First-principles data

Pt5Ag (Cmmm) by PET-OMAD-S (machine-learned potential) => lowest zone-center optical phonon frequency (negative if imaginary) 94.67 cm⁻¹
InAl2C (P63/mmc), (10-10)-oriented surface, slab thickness = 10.8 Å by GGA-PBEsol => E_vac − EF 3.83 eV
FeRh2S4 (Fd-3m) by MACE-MPA-0 (machine-learned potential) => V/N 16.1 Å^3/atom
GaAlSeS (P-3m1), free-standing 2D crystal, 4-layer-thick film by HISS => CBM depth below vacuum 4.33 eV
MgCd5S2Se4 (R3), P-on-Se substitution (P_Se) (next to 3 Cd and 1 Mg), substituted fraction x = 1/8 by r2SCAN+D3(BJ) (remark: doubtful: it includes the strain energy of another functional's geometry) => ΔE_sub 2.59 eV
Mg4Zn3 (P63/m), (0001)-oriented surface, slab thickness = 6.9 Å by optPBE-vdW (remark: doubtful: it includes the strain energy of another functional's geometry) => γ_surf 0.66 J/m²
LaPTe (Pnma), (010)-oriented surface, slab thickness = 10.1 Å by r²SCAN => E_vac − EF 4.04 eV
Sn5Ge4Si (Cm) by MACE-MPA-0 (machine-learned potential) => K0 46 GPa